formula	system	theory	remark	closest Cl-Cu separation at the solute atom [Å]	q_Bader of the Cl solute [e]	site volume of the Cl solute from Voronoi tessellation [Å^3]
Cl at the Cu(111)/α-Al₂O₃(0001) coincidence interface with O-terminated α-Al₂O₃	most stable site, one solute atom per 0.72 nm², matched at 13:4 surface cells, rotated by 13.9°, Al2O3 strained by -4.2% and -4.2%	DFT (r2SCAN)	an idealized interface, with no sites tried inside the Al2O3; the host has moments that may be an artifact	2.18	-0.60	13.2